Calculated properties

α-quartz silicon(IV) oxide, As_Si–F_O complex, in the q = -2 charge state by DFT (r2SCAN) => Bader charge of one O atom 3.6 Å from the defect center -1.61 e, average partial charge from Bader analysis of 3 oxygen atoms 3.8 Å away from the defect center -1.61 e, Bader charge of one O atom 4.0 Å from the defect center -1.60 e, Bader charge of one Si atom 4.1 Å from the defect center 3.22 e, Bader charge of one O atom 4.5 Å from the defect center -1.61 e, Bader charge of one O atom 4.6 Å from the defect center -1.61 e